{"formula": "Nb2GaC MAX phase", "sg": "P63/mmc", "case": "Cd substituting for Ga, 1 in 8", "xc": "DFT-PBEsol", "substitution energy [eV]": 1.06}